{"compound": "O vacancy whose neighbors include 2 N in place of 2 O, near the interface of a-SiO2 on a-InGaZnO4", "system": "in the amorphous InGaZnO4, 1.3 Å away from interface 1", "method": "HSE06 hybrid DFT", "remark": "one site in one model; a metastable level; the glass itself may hold the carrier; the defect moves or rebonds away from this site; a nearby site is lower; a lower state of another sort isn't counted; includes a wider rearrangement of the stack; an unsure charge correction; this method missed its lab check", "transition level above valence band of amorphous InGaZnO4 (+5/+4) [eV]": 2.55}